## clean α-Al<sub>2</sub>O<sub>3</sub>(0001), surface Al atom (bonded to 3 O, and to C of the adsorbate; 0.6 Å above the adsorbate-free surface's top heavy atom) beside reacted AlHMe2 (split into CH3Al (on O), H (on Al) and CH3 (on Al)), coverage 0.73 per nm²
r²SCAN ΔSCF on r²SCAN+rVV10 geometries results
remark: its lab check passed, but had no case like this; its calibration, in a metal, may not carry over; other products may be lower
aluminum 2p3/2 ionisation energy referred to the adsorbate-free surface's vacuum level after calibration against a single measured line: 77.56 eV

## clean RuAl(110), surface Al atom (bonded to 6 Ru and 3 Al, and to 2 C and Co of the adsorbate; 0.2 Å below the adsorbate-free surface's top heavy atom) beside intact adsorbed CoCp(CO)2, coverage 1.00 per nm²
r²SCAN ΔSCF on r²SCAN+rVV10 geometries results
remark: its lab check passed, but had no case like this; its calibration, in a metal, may not carry over
Al 2p3/2 core-level binding energy relative to E<sub>F</sub> (calibrated against one experimental peak): 72.30 eV

## clean NiAl(110), surface Al atom (bonded to 6 Ni and 4 Al, and to O of the adsorbate; 0.1 Å above the adsorbate-free surface's top heavy atom; one of 2 alike) beside reacted CO2 (split into O (on Al and Ni) and CO (on Ni)), coverage 1.08 per nm²
PBEsol ΔSCF on r²SCAN+rVV10 geometries results
remark: its lab check passed, but had no case like this; its calibration, in a metal, may not carry over; other products may be lower
Al 2p3/2 core-level binding energy relative to E<sub>F</sub> (calibrated against one experimental peak): 72.85 eV

## bare AlN(10-10), surface Al atom (bonded to 3 N, and to F of the adsorbate; 0.1 Å above the adsorbate-free surface's top heavy atom; Al-N 1.88 to 1.92 Å, Al-adsorbate F 1.68 Å; one of 2 alike) beside reacted SF6 (split into F3S (on N) and 3 × F (on Al)), coverage 1.08 per nm²
HSE06 ΔSCF on r²SCAN+rVV10 geometries results
remark: its lab check passed, but had no case like this; its calibration, in a metal, may not carry over; other products may be lower
aluminum 2p3/2 ionisation energy referred to the adsorbate-free surface's vacuum level after calibration against a single measured line: 78.29 eV

## adsorbate-free Al (111) facet, surface Al atom (bonded to 6 Al, and to Cl of the adsorbate; 0.3 Å above the adsorbate-free surface's top heavy atom) beside the adsorbed product of the step MoCl5 → MoCl4* + Cl*, coverage 0.91 per nm²
r²SCAN ΔSCF on r²SCAN+rVV10 geometries results
remark: its lab check passed, but had no case like this; the product may have lower forms
Al 2p3/2 core-level binding energy relative to E<sub>F</sub> (calibrated against one experimental peak): 73.00 eV
ΔBE(Al 2p3/2) vs. the substrate peak: 0.35 eV
Al 2p3/2 core-level shift excluding final-state screening, relative to the same line of the substrate: 0.24 eV
final-state term of ΔE<sub>B</sub>(Al 2p3/2) relative to the substrate peak: 0.11 eV